Simulation summary

orthorhombic ordered In0.75Ga0.25As (Amm2)
functional: PET-MAD-S 1.6+D3(BJ) (machine-learned potential)
E_f: -0.37 eV atom⁻¹

cubic ordered NiAl0.75In1.25 (P-43m)
functional: MS2
remark: doubtful: it includes the strain energy of another functional's geometry
E_f: -0.20 eV atom⁻¹

ScAlSn (I4/mmm)
functional: DFT (LDA)
E_f: -0.52 eV atom⁻¹

monoclinic barium tin sulfide (Ba2SnS4) (P2_1/m)
functional: MS1
E_f: -1.57 eV atom⁻¹

triclinic ordered YAl0.5In0.5Cl4 (P-1)
functional: optB86b-vdW
remark: doubtful: it includes the strain energy of another functional's geometry
E_f: -1.89 eV atom⁻¹

hexagonal silver nickel silicide (Ag2NiSi) (P6_3/mmc)
functional: DFT-HSE06
remark: doubtful: it includes the strain energy of another functional's geometry
E_f: 0.05 eV atom⁻¹

orthorhombic AgAlSSe (I2_12_12_1)
functional: DFT-r2SCAN
E_f: -0.83 eV atom⁻¹

tetragonal Zr2CN (P4mm)
functional: vdW-DF-cx
remark: doubtful: it includes the strain energy of another functional's geometry
E_f: -1.53 eV atom⁻¹

monoclinic gallium aluminum bismuth antimonide (GaAlBiSb) (Cc)
functional: r²SCAN+rVV10
E_f: -0.10 eV atom⁻¹

orthorhombic TiRuIrPt intermetallic (Pmmm)
functional: BEEF-vdW
E_f: -0.61 eV atom⁻¹

hexagonal ordered Ba0.5Sr0.5Cu2 (P6/mmm)
functional: DFT-r2SCAN
E_f: -0.01 eV atom⁻¹

Li3TaTe4 (P-43m)
functional: DFT-r2SCAN
E_f: -0.80 eV atom⁻¹

trigonal Ti3SSe3Te2 (P3m1)
functional: HSE06+D3(BJ)
E_f: -1.17 eV atom⁻¹

orthorhombic scandium aluminum oxide (ScAlO3) (Pmc2_1)
functional: DFT-PBEsol
E_f: -3.25 eV atom⁻¹

In3GaP2Sb2 (Cm)
functional: r²SCAN+SOC
E_f: -0.28 eV atom⁻¹

Ti5MoCN5 (P3m1)
functional: r²SCAN+D3(BJ)-ATM
E_f: -1.57 eV atom⁻¹